{"formula": "HfSiO4", "sg": "I41/amd", "case": "Al migration by the interstitial mechanism, path: the lowest for long-range travel, charge +1", "xc": "r²SCAN", "remark": "not checked against measurements", "migration barrier [eV]": 1.77}
{"formula": "zinc-blende ZnS(110) with one H2S per outermost Zn, two thirds intact and one third as SH + H", "case": "O atom (in OH; bonded to H, and to S of the surface; accepting an H bond from S, donating an H bond to S) of reacted atomic O (turned into OH (with H from the slab, on S)), coverage 0.82 × 10¹⁴ cm⁻²", "xc": "r2SCAN+rVV10", "remark": "the surface is metastable, as it has a lower form; other products may be lower", "bond length O-H [Å]": 1.02, "bond length O-S (to the surface) [Å]": 1.64, "hydrogen-bond length from H to its acceptor (accepted from S) [Å]": 1.98, "hydrogen-bond length from H to its acceptor (donated to S) [Å]": 1.98, "height above the adsorbate-free surface's top heavy atom [Å]": 0.3}
{"formula": "wurtzite AlN", "sg": "P63mc", "case": "(Mg_Al–Vac_Al) defect complex, charge -1, spin 3/2, about Cs symmetry, nucleus: N with 3 Al at 1.86 to 1.89 Å, 3.49 Å from the atom with the most spin, mean of 2 alike", "xc": "r2SCAN on HSE06 geometries", "remark": "in a test radical the isotropic part was over 25% off the all-electron value", "isotropic ¹⁴N hyperfine coupling a [MHz]": 16.5, "axial ¹⁴N hyperfine coupling b (A∥ = a + 2b) [MHz]": 11.3}
{"formula": "amorphous In-Ga-Zn oxide (In:Ga:Zn = 10:1:1)", "case": "O atom (bonded to 2 In and 1 Zn; 2.65 Å from the defect) at interstitial H (charge -1; as H on metal; nearest metals In at 1.9 Å, In at 2.0 Å, Zn at 2.5 Å, In at 3.0 Å and In at 3.6 Å)", "xc": "r²SCAN", "remark": "such values missed their lab check; a learned potential made the glass; usually not the lowest form at this charge", "quadrupole coupling C_Q of ¹⁷O [MHz]": -5.14, "field-gradient asymmetry η": 0.57}
{"formula": "an O vacancy near the interface of HfO2 on GaAs(110)", "case": "0.0 Å into the GaAs from interface 1, the upper (110) face of GaAs against HfO2, at a site bonded to 1 Ga + 1 Hf", "xc": "HSE06", "remark": "one site in one model", "net spin moment (charge state -1) [μB]": 1, "shortest distance across the vacancy, Ga-Hf (charge state -1) [Å]": 2.95, "largest Hirshfeld spin of one atom, on Ga (charge state -1) [μB]": 0.29}
{"formula": "hexagonal La2O3", "sg": "P-3m1", "case": "(Y_La–O_i) defect complex, charge 0, at a 6-fold site of O, C1 symmetry, local vibrational mode: the only one, mainly a stretch of O-O", "xc": "r²SCAN", "share of the mode's kinetic energy (on the defect's O)": 0.50, "share of the mode's kinetic energy (on an O 1.46 Å from the defect's O)": 0.49, "angle of the motion from the c axis (for the defect's O) [degrees]": 55}
{"formula": "atomic O adsorbed on Mo(110) precovered with 2.3 acac per nm²", "case": "1.75 nm² cell, acac: acetylacetonate", "xc": "rev-vdW-DF2", "remark": "this method missed its lab check on clean surfaces; the layer has a lower arrangement that the search missed; the clean surface's cell may differ in width", "change in adsorption energy from the clean surface (positive if weaker) [eV]": 0.02}
{"formula": "oxygen vacancy with Cl added, close to the interface between Al2O3 and As-terminated In0.5Ga0.5As(001)", "case": "1.0 Å inside the amorphous Al2O3 layer from interface 1, the top As-terminated (001) In0.5Ga0.5As face", "xc": "TASK", "remark": "one site in one model; a metastable level in HSE06; the defect moves or rebonds away from this site; includes a wider rearrangement of the stack; the same calculation in HSE06 missed its lab check", "transition level above valence band of In0.5Ga0.5As (0/-1) [eV]": 0.45}
{"formula": "Sn-doped AlN (P63mc, 1.39% of Al sites substituted, 6.7×10²⁰ cm⁻³)", "case": "neutral dopants on a regular lattice, r2SCAN cell of the dopant-free crystal, SOC off", "xc": "r²SCAN", "remark": "not checked against measurements", "theoretical mean energy of the minority-spin Sn s level in the gap (above the valence band edge) [eV]": 4.49, "theoretical bottom of the minority-spin Sn s level in the gap (above the valence band edge) [eV]": 4.37, "theoretical top of the minority-spin Sn s level in the gap (above the valence band edge) [eV]": 4.54, "filling of the minority-spin Sn s level in the gap [%]": 0.0, "share on Sn of the minority-spin Sn s level in the gap [%]": 30}
{"formula": "bixbyite Y2O3", "case": "point defect Al_Y, +1 charge state, spin-1/2, at the Y site with 6 O neighbors at an average distance of 2.28 Å, near-C1 symmetry", "xc": "PBEsol on HSE06 geometries", "net spin on all the Al atoms [electrons]": 0.00, "net spin on all the O atoms [electrons]": 1.03, "net spin on all the Y atoms [electrons]": -0.02}
{"formula": "gas-phase reaction e + Ta(NH2)5 → NH2⁺ + Ta(NH2)4 + 2e", "xc": "CCSD(T)//ωB97X-D3(BJ)", "remark": "not checked against measurements", "thermochemical threshold energy at 0 K [eV]": 14.77}
{"formula": "diamond cubic Si", "case": "(Al_Si–C_i) defect complex, net spin moment: 0 μB for charge +1, 1 μB for charge 0, metastable defect configuration for charge 0", "xc": "r²SCAN", "remark": "it has rearranged away from the named sites; the same atoms are lower as another defect; such values missed their lab check", "emission width at 0 K (electron capture at charge +1) [eV]": 0.08, "emission width at 0 K (hole capture at charge 0) [eV]": 0.07}
{"formula": "aqueous-phase hydrolysis of the Ge-O linkage by water in the Ge(OH)3-OGe(OH)3 cluster representing GeO2", "case": "6 additional explicit water molecules, pure water, associative mechanism", "xc": "ωB97M-V/C-PCM//B3LYP-D4", "remark": "this method missed its lab check", "Gibbs energy barrier at 25 °C (largest rise from the reactants or any minimum reached first) [kJ/mol]": 46.9, "log10 of the Eyring rate per bond in s⁻¹ (25 °C, in pure water)": 4.6}
{"formula": "2H-stacked WS2 (P63/mmc) in which vanadium substitutes for 3.12% of the tungsten atoms (impurity density 5.7×10²⁰ cm⁻³)", "case": "layered bulk crystal, periodic neutral dopants, pristine r2SCAN+rVV10 cell, no SOC", "xc": "r2SCAN on r2SCAN+rVV10 geometries", "remark": "the same calculation in HSE06 missed its lab check", "optical effective mass along c (undoped host with as many holes in rigid bands) [m_e]": 0.928, "optical effective mass perpendicular to c (undoped host with as many holes in rigid bands) [m_e]": 0.704}
{"formula": "a-InGaZnO (In:Ga:Zn = 2:1:2)", "case": "O atom (bonded to 2 In and 2 Zn; 2.36 Å from the defect) at an O vacancy (charge +2; the missing O was bonded to 2 In, 1 Ga and 1 Zn; nearest metals Ga at 1.6 Å, Zn at 1.9 Å, In at 2.5 Å, In at 2.7 Å and In at 3.3 Å)", "xc": "r²SCAN", "remark": "not checked against measurements; a learned potential made the glass; includes a lasting rearrangement of the glass; without the cell's charged background, about 0.2 eV higher per unit of positive charge; with the core hole its sign may differ", "initial-state O 1s binding-energy shift (relative to its element's mean in the defect-free film) [eV]": -0.24, "initial-state O 1s binding-energy shift (relative to the same atom without the defect) [eV]": 0.39}
{"formula": "monoclinic HfO2", "sg": "P21/c", "case": "(Ta_Hf–Zr_Hf) defect complex, charge -1, spin 1, about C1 symmetry, nucleus: O with 3 Hf at 2.12 to 2.24 Å and 1 Ta at 2.20 Å, 2.2 Å from the atom with the most spin", "xc": "HSE06", "principal ¹⁷O hyperfine value (smallest in size) [MHz]": 2.16, "principal ¹⁷O hyperfine value (middle in size) [MHz]": -4.27, "principal ¹⁷O hyperfine value (largest in size) [MHz]": 5.22, "core-polarization part of the isotropic ¹⁷O hyperfine coupling [MHz]": 1.06}